* single Sn interstitial in silicon-rich amorphous SiN:H with 13% H content, defect charge 0, energetically preferred site of each cell, arithmetic mean over cells: DD-PBE0 on r2SCAN geometries (remark: not checked against measurements; the glass is a bond-switching model) dissolution energy with respect to a free Sn atom -1.33 eV
* Ni₃Si (space group Pm-3m), W substituting for Si (WSi), Δμi ≤ 0 and vacancy E_f ≥ 0 as the only bounds on the rich limits, no limits from other compounds: optB86b-vdW on r2SCAN geometries (remark: not checked against measurements) solution energy of W under Ni-rich conditions, relative to bulk W -0.28 eV, solution energy of W under Si-rich conditions, relative to bulk W 1.53 eV
* RhAl (space group Pm-3m), Ru substituting for Rh (RuRh): PBEsol on r2SCAN geometries (remark: not checked against measurements) defect formation energy of dissolved Ru, chemical potentials fixed by bulk Ru and bulk Rh 0.38 eV
* NbAl₃ (space group I4/mmm), Re substituting for Al (ReAl), most stable of the symmetry-inequivalent sites, chemical-potential limits from the pure elements or the onset of spontaneous vacancies, other compounds neglected: RPBE on r2SCAN geometries (remark: not checked against measurements) solution energy of Re under Nb-rich conditions, relative to bulk Re 1.42 eV, solution energy of Re under Al-rich conditions, relative to bulk Re 1.98 eV
* MoN (space group Pnma), Cl bound to the N vacancy, Cl coordination: 6 Mo + 7 N, incl. E_f of the N vacancy, μ_Cl from Cl₂(g), μ_N from elemental N: PBEsol on rescaled r2SCAN geometries (remark: not checked against measurements; the defect's cell may have distorted, which slightly raises its energy) heat of solution without zero-point correction 4.14 eV, E_sol incl. r2SCAN ZPE 4.20 eV
* Pd₂Si (space group P-62m), Na substituting for Si (NaSi), most stable of the symmetry-inequivalent sites: RPBE on r2SCAN geometries (remark: not checked against measurements) defect formation energy of dissolved Na, chemical potentials fixed by bulk Na and bulk Si 1.73 eV
* ZrC (space group Fm-3m), Fe substituting for Zr (FeZr), Δμi ≤ 0 and vacancy E_f ≥ 0 as the only bounds on the rich limits, no limits from other compounds: optB86b-vdW on r2SCAN geometries (remark: not checked against measurements) solution energy of Fe under Zr-rich conditions, relative to bulk Fe 4.17 eV, solution energy of Fe under C-rich conditions, relative to bulk Fe 2.98 eV
* interstitial Na in amorphous Zr₄₁Si₁₁N₄₈, relaxed from the largest voids, site-averaged: RPBE on r2SCAN geometries (remark: not checked against measurements; a learned potential made the glass) insertion energy relative to bulk Na 0.54 eV